When Ba2Cd2Au4ZnAg (C222) is calculated with vdW-DF-C09 (remark: doubtful), the ΔH_mix relative to BaCdAu2Ag (I-4m2) and BaCdAu2Zn (I-4m2) is -10.88 meV per atom.